Formula  Symmetry  Case  Theory  Result  measured
hcp Cd  -  under uniaxial strain of +0.8% in the [0001] direction  r2SCAN  lowest ω_opt(Γ) (< 0 if imaginary) 34.16 cm⁻¹; ρab (phonon-limited, 300 K) 13.71 micro-ohm cm; c-axis resistivity due to electron-phonon scattering at 300 K 23.50 micro-ohm cm; electron-phonon coupling strength λ 0.970; mean free path le of conduction electrons at 300 K 8.278 nm  unstrained Cd (P63/mmc): resistivity = 6.8 μΩ cm (in the basal plane, 298 K), resistivity = 7.73 μΩ cm (along c, near 273 K (temperature printed as 237 K)); unstrained Cd (hcp, P63/mmc): electron–phonon coupling constant = 0.38
YRbTe2  #166  -  LDA  εs 13  -
AgFe3  #221  -  PBEsol  bulk modulus 179 GPa  -
AlGa2As3  #119  -  PET-MAD-S 1.6 (machine-learned potential)  volume 23 Å³/atom  -